Computed values

## a free-standing (111) film of 2 cation layers cut from polar orthorhombic (Pca21) HfO2, polar axis c, with 4 H2O taken up on each face and 1 × (H⁺ taken off on the positive face and H⁺ added on the negative face) per 45 Å² cell
r2SCAN+rVV10 results
remark: not checked against measurements
interlayer spacing between cation layers 1 and 2 (numbered from the positively polarized surface): 2.934 Å

## free-standing (001) slab of polar orthorhombic (Pca21) Hf0.5Zr0.5O2 with 6 cation layers, polar axis c, Hf and Zr in alternate planes, at -3% biaxial strain, bare, faces named by its polarization as cut
r2SCAN+rVV10 results
remark: not checked against measurements; the film left that phase as it relaxed, and what it became depends on the search
interlayer spacing between cation layers 1 and 2 (numbered from the positively polarized surface): 2.664 Å
interlayer spacing between cation layers 2 and 3 (numbered from the positively polarized surface): 2.635 Å
interlayer spacing between cation layers 3 and 4 (numbered from the positively polarized surface): 2.626 Å
interlayer spacing between cation layers 4 and 5 (numbered from the positively polarized surface): 2.635 Å
interlayer spacing between cation layers 5 and 6 (numbered from the positively polarized surface): 2.664 Å